With hybrid DFT (HSE06), we obtain for HfCoPt2 (I4/mmm) a calculated band gap of 0.0 eV. Calculations on CeP2 (P2_1/c, monoclinic) with DFT-PBEsol yield a calculated band gap of 0.0 eV. Calculations on Lu2Pt10AsP (I4/mmm, tetragonal) with DFT-PBEsol yield a calculated band gap of 0.0 eV. With hybrid DFT (HSE06), we obtain for Sr3Al3SiGeNbO14 (P3, trigonal) a calculated band gap of 5.6 eV. Calculations on the (11-20) surface of 15R-ZnS (R3m) (3.8 Å film) with DFT (r2SCAN) yield a calculated band gap of 3.5 eV. When bulk ZnS (sphalerite, F-43m) is measured, the band gap is 3.6 eV. Calculations on Cd2HgSSe2 (100) (I-4m2, tetragonal) (slab thickness = 6.4 Å) with hybrid DFT (HSE06) yield a calculated band gap of 2.0 eV. Calculations on a film, in (110) orientation, of MgAg2Cu (~11 Å thick, outermost Ag replaced by Cd) with hybrid DFT (HSE06) yield a calculated band gap of 0.0 eV. With PBEsol+DMFT, we obtain for a film, in (001) orientation, of Ti5Ru6As (ca. 13 Å thick, in the ordered crystal's own setting, outermost Ti sites occupied by V) a calculated band gap of 0.0 eV. Calculations on Y2RhAl4Ge2 (I4/mmm, tetragonal) with mTASK yield a calculated band gap of 0.0 eV. Calculations on PrVO3 (Pm-3m, cubic) with PBEsol+U+SOC yield a calculated band gap of 0.0 eV. With DFT-PBEsol, we obtain for Mn3Fe5 (11-20) (R-3m, rhombohedral) (slab thickness = 3.6 Å) (remark: not the ground state; doubtful) a calculated band gap of 0.0 eV. Calculations on Ta10Ge7 (10-11) (P-31m, trigonal) (slab thickness = 8.4 Å) with r2SCAN+rVV10+SOC yield a calculated band gap of 0.0 eV. With HSE06+D3(BJ), we obtain for Ti3Se4STe (Cm, monoclinic) a calculated band gap of 0.0 eV. Calculations on Cu5In (P-62m, hexagonal) with hybrid DFT (HSE06) yield a calculated band gap of 0.0 eV. Calculations on BaCu2In (11-20) (R-3m, rhombohedral) (slab thickness = 9.0 Å) with HISS+SOC yield a calculated band gap of 0.0 eV. With HSEsol, we obtain for ZnAlNO (100) (Pca2_1, orthorhombic) (slab thickness = 5.5 Å) a calculated band gap of 3.3 eV.